Calculations on a silver–chlorine defect pair (Ag_{Cd}–Cl_{Te}) in sphalerite-type CdTe (charge 0, C3v symmetry, atom: the defect's Cl, with 3 Cd as neighbours) with RPBE at r2SCAN's lattice yield an Einstein frequency along the stiffest axis (all other atoms fixed, 64-site supercell, single k-point) of 135 1/cm.